DFT results

hexagonal TiB<sub>2</sub> (P6/mmm, hexagonal) was studied in DFT-r2SCAN, where its unit-cell parameter a equals 3.027 Å and its length of lattice vector c equals 3.228 Å. In experiments on it, a = 3.029, c = 3.229 Å (AlB2 type).